Simulation summary

the reaction CH3NCH* + O* → CH3NC* + OH* on Mo(111) / optB88-vdW//rev-vdW-DF2 (remark: the same calculation in rev-vdW-DF2 missed its lab check) / reaction barrier referenced to the separately adsorbed reactants: 0.79 eV
cyclo[C(CH<sub>2</sub>)CCCCHCH]_ad + O_ad → cyclo[C(CH)CCCCHCH]_ad + OH_ad on the (10-15) surface of Ru / rev-vdW-DF2 (remark: this method missed its lab check) / reaction barrier referenced to the separately adsorbed reactants: 1.54 eV
reaction RhCl(CO)<sub>2</sub>* + B* → Rh(CO)<sub>2</sub>* + BCl* on the Rh(211) surface / optB88-vdW//rev-vdW-DF2 (remark: the same calculation in rev-vdW-DF2 missed its lab check; a lower path, on which other bonds change too, may exist; the barrier may be too low, as DFT didn't follow the whole path) / reaction barrier referenced to the separately adsorbed reactants: 1.12 eV
NH<sub>3</sub>* + O* → NH<sub>2</sub>* + OH* on Si-terminated TaSi<sub>2</sub>(10-12) / optB88-vdW//rev-vdW-DF2 (remark: the same calculation in rev-vdW-DF2 missed its lab check; the surface itself rearranges; the barrier may be too low, as DFT didn't follow the whole path) / reaction barrier referenced to the separately adsorbed reactants: 0.89 eV
the reaction RuCl2(CO)3* + AlCl3* → RuCl(CO)3* + AlCl4* on Al-terminated RuAl(100) / rev-vdW-DF2 (remark: this method missed its lab check; only an estimate, as no saddle converged) / reaction barrier referenced to the separately adsorbed reactants: 0.20 eV
reaction CH<sub>2</sub>CHC* + O* → CHCHC* + OH* on the Ir(211) surface / r2SCAN+rVV10//rev-vdW-DF2 (remark: the same calculation in rev-vdW-DF2 missed its lab check) / reaction barrier referenced to the separately adsorbed reactants: 1.62 eV